With AM05, we obtain for Al₃Ru₄Mo in P4/mmm an E_form of -0.53 eV per atom.
Calculations on AlGaInScSe₆ in R3 with PBEsol yield an E_form of -0.78 eV per atom.
With r²SCAN, we obtain for TbRu2CP in Cmcm (remark: doubtful: it includes the strain energy of another functional's geometry) an E_form of -0.81 eV per atom.
With r²SCAN, we obtain for V2CrRh9 in P4/mmm an E_form of -0.32 eV per atom.
Calculations on Au₈Ge in I4/mmm with HSE06 yield an E_form of 0.05 eV per atom.
With HSE06, we obtain for CdTa₂ in Fmmm (remark: doubtful: it includes the strain energy of another functional's geometry) an E_form of 0.11 eV per atom.
Calculations on Pb3Zn3SeTe5 in P2/m with PET-OMAD-S (machine-learned potential) yield an E_form of -0.24 eV per atom.
With SevenNet-0 (machine-learned potential), we obtain for Ru5Al2 in R-3m an E_form of -0.21 eV per atom.
With SCAN, we obtain for Pb₃ZnPt₄Y₂ in P4̄m2 (remark: doubtful: it includes the strain energy of another functional's geometry) an E_form of -0.59 eV per atom.
Calculations on Ag₆Ir in I4/mmm with r²SCAN (remark: doubtful: it includes the strain energy of another functional's geometry) yield an E_form of 0.18 eV per atom.
Calculations on FeCrH in Pmma with SevenNet-l3i5 (machine-learned potential) yield an E_form of 0.05 eV per atom.
Calculations on Bi₂SeTe₂ in R3m with r²SCAN+rVV10 yield an E_form of -0.32 eV per atom. As measured, Bi2SeTe2 (R-3m) has a formation enthalpy of -112 kJ/mol.